Computed values

yttrium scandium oxide YSc3O6 (P2_1/m)
functional: r2SCAN+rVV10
bulk modulus: 187 GPa

hafnium copper nitride Hf4CuN2 (Cmcm)
functional: DFT (r2SCAN)
bulk modulus: 201 GPa

MnCo3 (Fm-3m)
functional: DFT (r2SCAN)
bulk modulus: 186 GPa

calcium tin rhenium oxide Ca7Sn16ReO32 (Cm)
functional: DFT (r2SCAN)
bulk modulus: 78 GPa

strontium tin telluride SrSn3Te4 (P4/mmm)
functional: r2SCAN+rVV10
bulk modulus: 41 GPa

LiCN (Pnma)
functional: r2SCAN+rVV10
bulk modulus: 7 GPa

MgB7 (Imma)
functional: DFT (r2SCAN)
bulk modulus: 190 GPa

titanium tungsten silicide Ti15WSi16 (Cm)
functional: DFT (r2SCAN)
bulk modulus: 161 GPa

ordered Mg0.5Zn0.5Te (P-4m2)
functional: DFT (r2SCAN)
bulk modulus: 43 GPa

InMg2SbO6 (R3)
functional: DFT (r2SCAN)
bulk modulus: 167 GPa

NiCo2S4 (Fd-3m)
functional: r2SCAN+rVV10
bulk modulus: 140 GPa

tungsten aluminum silicide WAlSi (P3_212)
functional: DFT (LDA)
bulk modulus: 211 GPa

Pt5Cu intermetallic (Cmmm)
functional: DFT (r2SCAN)
bulk modulus: 255 GPa

MnP-type CrP (Pnma)
functional: DFT (PBEsol)
bulk modulus: 222 GPa

hafnium vanadium oxide HfVO4 (P2/c)
functional: r2SCAN+U
bulk modulus: 245 GPa

yttrium nickel gallium germanide Y2NiGaGe5 (Amm2)
functional: DFT (r2SCAN)
bulk modulus: 89 GPa

silver gold tin telluride AgAuSnTe3 (P2_1/m)
functional: r2SCAN+rVV10
bulk modulus: 41 GPa

barium aluminum selenide BaAl4Se7 (Pmn2_1)
functional: DFT (r2SCAN)
bulk modulus: 27 GPa

praseodymium cobalt nitride Pr2CoN3 (Immm)
functional: r2SCAN+rVV10
bulk modulus: 170 GPa

NiGeTeO6 (P-31c)
functional: r2SCAN+U+rVV10
bulk modulus: 167 GPa

Sr2CuGa3 intermetallic (Fmmm)
functional: DFT (r2SCAN)
bulk modulus: 47 GPa

Mn2Fe3Ga3 (Pmmm)
functional: DFT (r2SCAN)
bulk modulus: 114 GPa

Zr2Ga3 intermetallic (Fdd2)
functional: r2SCAN+rVV10
bulk modulus: 125 GPa

CsBSe3 (P21/c)
functional: r2SCAN+rVV10
bulk modulus: 18 GPa